Simulation summary

| Formula | Space group | Functional | Formation energy [eV/atom] |
|---|---|---|---|
| NbPdS2 | P-6m2 | DFT-HSE06 | -0.96 |
| AgZnCl3 | Cmc21 | PET-MAD-S 1.6+D3(BJ) (machine-learned potential) | -1.10 |
| RuIr3 | Cmmm | DFT-HSE06 | -0.02 |
| orthorhombic AgSn$_5$ | Cmmm | PET-OMat-S (machine-learned potential) | 0.05 |